DFT results

amorphous Si3N4, surface groups: 4.3 NH2/nm² + 4.3 NH/nm², reaction N-H* + MoCl5 → N-MoCl4* + HCl at a full inhibitor layer of benzotriazole (bound by benzotriazole + NH2* → C6H4N3* + NH3; 3.4 per nm²), surface cell area 1.16 nm² / r²SCAN+rVV10 (remark: an unconfirmed saddle; one patch of a glass that a learned potential made; the slab has a lower form) / Mo–N distance between the reacting atoms in the transition state 2.04 Å / N–H distance between the reacting atoms in the transition state 1.43 Å / Mo–Cl distance between the reacting atoms in the transition state 2.86 Å / H–Cl distance between the reacting atoms in the transition state 1.45 Å
amorphous InGaZnO4 of low density (5.24 g/cm³), O atom (bonded to 2 In and 2 Zn; 3.11 Å from the defect) at interstitial H (charge +1; as a hydroxyl; nearest metals In at 2.6 Å, Zn at 2.6 Å, Ga at 2.7 Å, In at 2.8 Å and Zn at 2.8 Å) / LAK on r²SCAN geometries (remark: such values missed their lab check; a learned potential made the glass) / C_Q (e²qQ/h) of ¹⁷O -3.29 MHz
formation of CH2OH* and H* from CH3OH* on the Mo(110) slab with Cp preadsorbed at a surface density of 2.3 nm⁻², supercell area of 1.75 nm² / RPBE//rev-vdW-DF2 (remark: the reactant is unbound in this method, so this means little) / forward activation barrier from the adsorbed reactant 0.94 eV
diamond-cubic Ge (Fd-3m), O on Ge's site, in its lowest form at each charge / HSE06 / (0/-1) charge transition level above the VBM at -1.5% hydrostatic volume change 0.346 eV / (0/-1) charge transition level above the VBM at +1.5% hydrostatic volume change 0.305 eV / charge transition level ε(0/-1) relative to the VBM at -2% biaxial strain in the (001) plane, most favorable defect orientation 0.354 eV / charge transition level ε(0/-1) relative to the VBM at +2% biaxial strain in the (001) plane, most favorable defect orientation 0.145 eV / defect level E(0/-1) − Ev in the most stable orientation, uniaxially stressed along [110] to -1% strain 0.260 eV / defect level E(0/-1) − Ev in the most stable orientation, uniaxially stressed along [110] to +1% strain 0.280 eV
atomic H adsorbed on Ir(111) precovered with 9.7 O per nm², 1.03 nm² cell / RPBE//rev-vdW-DF2 (remark: the same calculation in rev-vdW-DF2 missed its lab check on clean surfaces; the layer rearranges into a higher form than its reference, and a lower one may exist; the search may have missed a lower arrangement of the layer) / formation energy relative to H2(g) 0.13 eV / change in adsorption energy relative to the clean surface (positive = weaker binding) 0.50 eV
bcc Mo(110) / Mo-terminated A15 Mo3Al(001) junction, stacking listed from the bottom, 14:4 coincidence supercell, up to 2.3% strain, close-packed rows aligned / r2SCAN (remark: an idealized interface; a lower structure may exist) / d⊥ between lower Mo and upper Mo3Al 0.45 Å / nearest-neighbor Mo-Al separation between the lower Mo and the upper Mo3Al 2.51 Å / shortest Mo-Mo distance (between the lower Mo and the upper Mo3Al) 2.69 Å
unsupported (100) nanosheet comprising 6 cationic layers of antipolar Pbca-ZrO2, hkl in the 10.1 × 5.3 × 5.1 Å cell setting, 1×2 surface supercell, pristine surfaces / PBEsol on r²SCAN+rVV10 geometries (remark: not checked against measurements) / surface energy γ (mean of both faces) 1.73 J m-2 / relative energy with the bulk monoclinic (P21/c) phase set to zero 521.4 meV per cation / energy of the parent bulk crystal relative to the bulk monoclinic (P21/c) phase 41.0 meV per cation / vacuum-level difference ΔE_vac between the two sides (absolute value) 0.00 eV
amorphous indium gallium zinc oxide with an atomic ratio of In:Ga:Zn = 4:1:1, O atom (of a hydroxyl; neighbours In at 2.19 Å (which has 6 O), In at 2.20 Å (6 O); H at 0.983 Å; 0.98 Å from the defect) at interstitial H (charge +1; as a hydroxyl; nearest metals In at 2.4 Å, In at 2.8 Å, In at 2.8 Å, In at 2.9 Å and Ga at 3.0 Å) / r2SCAN (remark: not checked against measurements; a learned potential made the glass; without the cell's charged background, about 0.2 eV higher per unit of positive charge; with the core hole its sign may differ) / initial-state O 1s core-level binding energy shift relative to the O average in the defect-free film 0.31 eV / O 1s binding energy shift in the initial-state approximation, relative to the same atom without the defect 1.20 eV
reactant complex of the gas-phase ligand exchange WH2Cp2 + AlCl3 → WH2CpCl + AlCpCl2, spin multiplicity 1 / PBE0-D3(BJ)//ωB97X-D3(BJ) (remark: not checked against measurements) / H(298 K) − ΣH(free reactants, 298 K) -155.7 kJ mol⁻¹
clean (110) surface of tungsten, HfCl4 adsorbed on a full inhibitor layer of butyl(dimethylamino)dimethylsilane (bound by SiMe2(nBu)(NMe2) → SiC8H20N* + ½ H2; 2.0 per nm²), surface cell area 1.48 nm² / transition-state theory on r²SCAN+rVV10 (remark: not checked against measurements; with estimated vibrations) / log10(k_des/s⁻¹) for molecular desorption at 150 °C 12.8
β-Ga2O3 (C2/m, #12), nitrogen incorporated on the oxygen sublattice, charge 0, spin 1/2, on the O site with 3 Ga at a mean 1.87 Å, about Cs symmetry, nucleus: N with 3 Ga at 1.88 to 1.96 Å, part of the defect and with the most spin / HSE06 / p contribution to the site's PAW-sphere spin magnetisation 0.574 electrons
a shorted capacitor of tetragonal (P42/nmc) HfO2 (100) between Ti-ended TiN(111) electrodes, 8 cation planes thick, clamped to the polar phase's lattice, pseudocubic indices, fourfold axis in the plane along the polar phase's long axis, rock-salt TiN strained to fit the film, abrupt single-domain model, planes counted from an interface, mean of both sides / r²SCAN+rVV10 (remark: not checked against measurements) / mean net Bader charge on the cations of cation layer 1 1.99 e / mean net Bader charge on the cations of cation layer 2 2.65 e / mean net Bader charge on the cations of cation layer 3 2.66 e / mean net Bader charge on the cations of cation layer 4 2.66 e